First-principles data

r2SCAN meta-GGA gives a (101̄2) slab of Li₄MgGe (P6/mmm) a surface energy of 0.7 J/m².
r2SCAN meta-GGA gives a (011) slab of RbKS (Pnma) a surface energy of 0.3 J/m².
r2SCAN meta-GGA gives a (210) slab of yttrium ruthenate pyrochlore (remark: may be polar) a surface energy of 1.8 J/m².
r2SCAN+rVV10 predicts that a (011̄5) slab of Bi₈Se₃ (R3̄m) has a surface energy of 0.5 J/m².
r2SCAN meta-GGA gives the (010) surface of NaPtPb2 (Cmcm) a surface energy of 0.4 J/m².
r2SCAN meta-GGA gives the (11-24) surface of MnGe (P63/mmc) a surface energy of 1.3 J/m².
r2SCAN meta-GGA predicts that a (411) slab of Sr₃Ni₄Zn₄ (Immm) (non-spin-polarized) has a surface energy of 0.6 J/m².
r2SCAN+rVV10 predicts that the (010) surface of CuGaTeS (Cc) has a surface energy of 0.5 J/m².
r2SCAN meta-GGA gives a (120) slab of FeCo₂B (Pnma) a surface energy of 2.8 J/m².
r2SCAN meta-GGA predicts that a (213) slab of TaIr₂Zn (I4/mmm) has a surface energy of 2.6 J/m².
r2SCAN meta-GGA gives a (213̄4) slab of Sc₃GaO₆ (R3̄) a surface energy of 1.4 J/m².
r2SCAN+U gives a (111̄) slab of Fe₂Ti₂O₇ (C2/m) a surface energy of 1.1 J/m².
r2SCAN meta-GGA gives a (111) slab of HfFeAl (Amm2) a surface energy of 2.2 J/m².
DFT (PBEsol) predicts that a (130) slab of Ti₃NiO (Cmcm) (non-spin-polarized) has a surface energy of 1.9 J/m².
r2SCAN+rVV10 gives a (103) slab of Zn₂SiTe₄ (I4̄) (remark: may be polar) a surface energy of 0.5 J/m².
r2SCAN meta-GGA gives a (101̄3) slab of EuZnGe (P6₃/mmc) a surface energy of 1.0 J/m².
r2SCAN meta-GGA predicts that a (131) slab of VCoB₃ (Cmcm) (non-spin-polarized) has a surface energy of 2.5 J/m².
r2SCAN meta-GGA predicts that a (011̄5) slab of aluminum monoxycarbide (Al₂CO) (R3̄m) has a surface energy of 1.8 J/m².
r2SCAN meta-GGA gives a (112̄1) slab of Fe₄CoAl (P3m1) a surface energy of 2.6 J/m².
r2SCAN meta-GGA gives the (001) surface of TaGa3 (I4/mmm) a surface energy of 1.4 J/m².
r2SCAN meta-GGA gives a (102) slab of Ba₂AgScO₄ (P4/mmm) a surface energy of 0.9 J/m².
r2SCAN meta-GGA gives a (101̄0) slab of LaHf₃N₄ (P6₃/mmc) a surface energy of 1.9 J/m².
r2SCAN meta-GGA gives the (110) surface of Ti4NiBi2 (I4/mcm) a surface energy of 0.7 J/m².
r2SCAN meta-GGA gives a (112̄3) slab of Mn₃C₂ (R3̄c) a surface energy of 1.9 J/m².
r2SCAN meta-GGA predicts that a (0001) slab of Mg₂Ga (P6̄2c) has a surface energy of 0.8 J/m².
r2SCAN+rVV10 gives a (110) slab of Rb₃DyO₃ (C2/m) a surface energy of 0.4 J/m².
DFT (PBEsol) gives a (001) slab of Mg₂Ni₂H₅ (P4/mmm) (non-spin-polarized) a surface energy of 1.1 J/m².
r2SCAN meta-GGA predicts that a (113) slab of Hf₄Ni₃P₈ (P4̄m2) (non-spin-polarized) has a surface energy of 1.3 J/m².
r2SCAN meta-GGA predicts that the (011) surface of BaAlGe5O2N7 (P1) (remark: may be polar) has a surface energy of 1.7 J/m².
r2SCAN meta-GGA predicts that a (101) slab of In₂GeSe (P4̄m2) has a surface energy of 0.6 J/m².
r2SCAN+rVV10 gives a (001) slab of yttrium(III) selenide (Y₂Se₃) (Fddd) a surface energy of 0.7 J/m².
r2SCAN meta-GGA predicts that a (010) slab of Mo₃CoB₃ (Cmcm) (non-spin-polarized) has a surface energy of 3.4 J/m².